Computed values

| formula | symmetry | case | method | result |
|---|---|---|---|---|
| monoclinic ordered FrTlI₁.₅Br₀.₅ | Pm | uniaxial strain ε = +1% along [001] | hybrid DFT (HSE06) | d_max from Tl to its first coordination shell 3.675 Å |
| Rb2TlI3 | Immm | +1.5% biaxial strain in the (001) plane | hybrid DFT (HSE06) | d_max from Tl to its first coordination shell 3.719 Å; out-of-plane strain ε⊥ for the (001) orientation -1.258 % |
| monoclinic TlKRb₂I₄ | P2/m | uniaxial strain ε = -2.4% along [100] | DFT (r2SCAN) | d_max from Tl to its first coordination shell 3.563 Å; mean transverse strain ε_trans 0.884 % |